DFT results

| Crystal | System | Functional | Remark | Result |
|---|---|---|---|---|
| surface-hydroxylated m-HfO2(-111) (2.3 OH_t and 2.3 OH_br per nm²) | C atom (bonded to H and 2 C; one of 3 alike) of intact adsorbed pyridine, coverage 0.76 per nm² | r²SCAN+rVV10 | - | d_C-H 1.08 angstrom; lower end of the C–C bond-length range 1.38 angstrom; length of the longest carbon–carbon bond 1.39 angstrom; Δz above the uppermost heavy atom of the adsorbate-free surface 2.7 angstrom |
| rock-salt magnesium oxide | Ti_Mg-Va_Mg, in the lowest form on its migration path | PBEsol | not checked against measurements | lowest eigenvalue of the elastic dipole tensor in charge state 0 (positive for lattice expansion) -1.1 eV; P2 (q = 0), elastic dipole tensor eigenvalue with P1 ≤ P2 ≤ P3 (positive for expansion) 0.5 eV; elastic dipole tensor, max. principal value (q = 0, > 0 for expansion) 1.5 eV |
| bare Ru(0001) versus methylated amorphous SiO2 (SiOCH model) with 2.8 Si-CH3 per nm² and 1.4 OH per nm² | initial uptake of RuO4 after the inhibitor butylphosphonic acid (100 Pa; a full layer wherever it stays), precursor at 10 Pa | transition-state theory on r²SCAN+rVV10 (no better than guessing on published processes) | this method missed its lab check on sticking probabilities; first steps on ideal surfaces, not a film's selectivity; one patch of a glass that a learned potential made; the limits are for a further step that takes 1 s or no time; the slab may have a lower form; this approach missed its lab check on selectivity; uptake on Ru(0001) may be too low; uptake on SiOCH may be too low | lower limit of log_10[R_uptake(Ru(0001))/R_uptake(SiOCH)] at 150 °C 2.7; upper limit of the common logarithm of the uptake rate on Ru(0001) divided by that on SiOCH, 150 °C 10.0 |
| the gas-phase dissociative ionization e⁻ + WCl5(SMe2) → WCl4(SMe2)⁺ + Cl + 2 e⁻ | - | B2GP-PLYP-D3(BJ)//ωB97X-D3(BJ) | not checked against measurements | thermochemical onset at 0 K 10.11 eV |
| a-In-Zn-O (cation ratio In:Zn = 1:2) | Zn atom (with a share of the trapped electrons; neighbours O at 1.92, 1.96 and 2.02 Å; nearest metal In at 2.67 Å; 1.98 Å from the defect) at an O vacancy (charge 0; the missing O was bonded to 2 In and 2 Zn; nearest metals In at 2.0 Å, Zn at 2.0 Å, Zn at 2.1 Å, In at 2.4 Å and Zn at 3.4 Å) | r2SCAN | such values missed their lab check; a learned potential made the glass; it may ionize in a larger cell; the sign means little, as η is near 1 | ⁶⁷Zn quadrupolar coupling constant C_Q -26.9 MHz; EFG tensor asymmetry 0.99 |
| gas-phase dissociation GeHMeCl → GeHMe + Cl | - | B2GP-PLYP-D3(BJ)//ωB97X-D3(BJ) | not checked against measurements | BDE(0 K) 3.11 eV |
| an O vacancy holding one H in amorphous In-Ga-Zn oxide (In:Ga:Zn = 2:1:2) | 19 sampled sites that can trap electrons, Fermi level at the conduction band minimum | DD-PBE0 | a learned potential made the glass; not checked against measurements | share of sites most stable in charge state +1 100 % |
| Si(111) capped by a monolayer of H, one on each topmost Si | etch step (*Si)3SiF + F(g) → (*Si)2SiF2 + *Si• (F• breaking the Si-Si back bond), 1.15 nm² cell | rev-vdW-DF2//r²SCAN+rVV10 | r2SCAN+rVV10 missed its lab check on barriers; a barrierless path may exist; its electronic state is in doubt; semilocal DFT tends to lower or remove radicals' barriers; the etchant has already bound at the start; the saddle may be that of another motion | reaction barrier with respect to the path's starting point 0.44 eV; TS energy relative to separated reactants -3.07 eV |